formula  system  method  remark  result
adsorbate-free W(110)  N atom (bonded to 2 C and Si, and to W of the surface) of intact adsorbed SiMe3(NEt2), coverage 0.88 per nm²  r²SCAN ΔSCF on r²SCAN+rVV10 geometries  not checked against measurements  core-level N 1s binding-energy shift (relative to N bonded to 2 C and Si in gaseous SiMe3(NEt2), after adding the adsorbate-free surface's work function) 0.84 eV; initial-state part of the N 1s shift (relative to N bonded to 2 C and Si in gaseous SiMe3(NEt2), after adding the adsorbate-free surface's work function) 3.23 eV; final-state (screening) part of the N 1s shift (relative to N bonded to 2 C and Si in gaseous SiMe3(NEt2), after adding the adsorbate-free surface's work function) -2.39 eV
Al2SiO5/GaN(0001) interface  N atom (bonded to 3 Ga at 1.85 to 1.86 Å; 0.0 Å from the defect's centre; 1.1 Å into the GaN from the interface at the N face (000-1) of GaN) at an N dangling bond (backed by three Ga) (charge -1; 1.1 Å into the GaN from the interface at the N face (000-1) of GaN) in a stack  PBEsol ΔSCF on HSE06 geometries  atoms' shifts narrowly missed their lab check; one small model of the interface  EB(N 1s) − ⟨EB⟩(N 1s inside defect-free GaN) -1.59 eV; initial-state contribution to the N 1s core-level shift relative to the mean line position inside defect-free GaN -1.69 eV; N 1s final-state shift vs. the average peak position in the interior of the pristine GaN 0.10 eV
NH2/H-terminated AlN(10-10) (one NH2 on each top-layer Al, one H on each top-layer N)  N atom (in C4H13N2Si; bonded to 2 C and Si; accepting an H bond from N; one of 2 alike) of the adsorbed product of the step N-H* + SiH(NMe2)3 → N-SiH(NMe2)2* + HNMe2, coverage 1.08 per nm²  HSE06 ΔSCF on r²SCAN+rVV10 geometries  not checked against measurements; the product may have lower forms  ΔBE(N 1s) vs. N bonded to 2 C and Si in SiH(NMe2)3(g) -1.11 eV
hexagonal BN  B_N–H_i complex, at the measured lattice, charge +1, atom: N with 3 B at 1.40 to 1.48 Å, 2.2 Å from the defect  PBEsol ΔSCF on r²SCAN geometries  such values missed their lab check  N 1s core-level shift (CLS) referenced to the ideal bulk crystal 1.23 eV
amorphous InGaZnO4 with 6.9 OH per nm²  N atom (in C6H17HfN2O; bonded to 2 C and Hf) of the adsorbed product of the step O-Hf(NEtMe)3* + H2O → O-Hf(NEtMe)2(OH)* + HNEtMe (earlier: Hf(NEtMe)4 binds at O-H and loses NEtMe as HNEtMe), coverage 0.86 per nm²  HSE06 ΔSCF on r²SCAN+rVV10 geometries  not checked against measurements; one small patch, and a learned potential made the glass; the surface is metastable, as it has a lower form; the product may have lower forms  nitrogen 1s core-level shift (CLS) from the N site with 2 C and one Hf as nearest neighbours in an isolated Hf(NEtMe)4 molecule -1.01 eV
NH2/NH-terminated β-Si3N4(0001) with 6.0 NH2 nm⁻² and 6.0 NH nm⁻²  N atom (in C2H7NSi; bonded to 2 C and Si) of the adsorbed product of the step N-SiH(NMe2)2* + H → N-SiH(NMe2)* + HNMe2 (earlier: SiH(NMe2)3 binds at N-H and loses NMe2 as HNMe2), coverage 0.67 per nm²  r²SCAN ΔSCF on r²SCAN+rVV10 geometries  not checked against measurements; the product may have lower forms  ΔBE(N 1s) vs. N bonded to 2 C and Si in SiH(NMe2)3(g) -1.00 eV; initial-state shift ΔE_init(N 1s) relative to N bonded to 2 C and Si in a free SiH(NMe2)3 molecule 0.13 eV; core-hole screening contribution to the nitrogen 1s shift relative to N bonded to 2 C and Si in gaseous SiH(NMe2)3 -1.13 eV
trimethylsilylated α-cristobalite SiO2(101) (2.4 OSiMe3/nm², 2.4 OH/nm²)  N atom (in a molecule with no bond to the surface; bonded to 2 H and C; accepting an H bond from O, donating 2 H bonds to O) of intact adsorbed (3-aminopropyl)triethoxysilane, coverage 0.61 per nm²  r²SCAN ΔSCF on r²SCAN+rVV10 geometries  not checked against measurements; one of several forms of this termination  core-level N 1s binding-energy shift (relative to N bonded to 2 H and C in gaseous APTES) -0.64 eV; initial-state part of the N 1s shift (relative to N bonded to 2 H and C in gaseous APTES) 0.55 eV; final-state (screening) part of the N 1s shift (relative to N bonded to 2 H and C in gaseous APTES) -1.19 eV
clean (110)-oriented InAs surface  N atom (in C6H18HfN3; bonded to 2 C and Hf; one of 3 alike) of the adsorbed product of the step Hf(NMe2)4 → Hf(NMe2)3* + NMe2*, coverage 0.64 per nm²  r²SCAN ΔSCF on r²SCAN+rVV10 geometries  not checked against measurements; the product may have lower forms  N 1s XPS peak shift in binding energy, with N bonded to 2 C and one Hf in vapor-phase Hf(NMe2)4 set to zero -0.12 eV; N 1s core-level shift in the initial-state approximation, referenced to N bonded to 2 C and Hf in gas-phase Hf[N(CH3)2]4 1.27 eV; final-state contribution to the N 1s binding energy shift relative to N bonded to 2 C and Hf in gas-phase Hf(NMe2)4 -1.39 eV
uncovered (111) face of In2O3 in its bixbyite form  N atom (bonded to 2 C and Si, and to In of the surface) of intact adsorbed SiMe3(NMe2), coverage 0.56 per nm²  PBEsol ΔSCF on r²SCAN+rVV10 geometries  not checked against measurements  ΔEB(N 1s) relative to N bound to one Si and 2 C in gaseous (CH3)3SiN(CH3)2 0.84 eV
hydroxylated α-Al2O3(0001) slab carrying 15.3 bridging OH groups per square nanometer of surface  N atom (in a molecule with no bond to the surface; bonded to 2 C and Si; one of 2 alike) of intact adsorbed SiH2(NEt2)2, coverage 0.73 per nm²  r²SCAN ΔSCF on r²SCAN+rVV10 geometries  not checked against measurements  N 1s chemical shift of binding energy relative to N bonded to 2 C and Si in free-molecule SiH2(NEt2)2 -0.86 eV; initial-state part of the N 1s shift (relative to N bonded to 2 C and Si in gaseous SiH2(NEt2)2) -0.17 eV; final-state (screening) part of the N 1s shift (relative to N bonded to 2 C and Si in gaseous SiH2(NEt2)2) -0.69 eV
bare TiN(100)  N atom (in H3N2; bonded to 2 H and N, and to Ti of the surface) of the adsorbed product of the step N2H4 → NHNH2* + H* (N2H4 dissociates at a bond to H), coverage 0.86 per nm²  RPBE ΔSCF on r²SCAN+rVV10 geometries  not checked against measurements; the program warned about the relaxation's electronic state; the product may have lower forms  EB(N 1s) + Φ(adsorbate-free surface) − EB(N 1s, N bonded to 2 H and N in N2H4 gas) -2.62 eV
Si(100)-(2×1), with one F on each dimer atom  N atom (bonded to 2 C and Hf; N-C 1.45 Å, N-Hf 2.00 Å) of intact adsorbed HfCp(NMe2)3, coverage 0.85 per nm²  HSE06 ΔSCF on r²SCAN+rVV10 geometries  not checked against measurements; partly dissociated, with a bond stretched by over 18%; at best metastable, as a reacted form is lower  core-level shift of N 1s, referenced to N bonded to 2 C and Hf in isolated HfCp(NMe2)3, mean of 3 such atoms 1.10 eV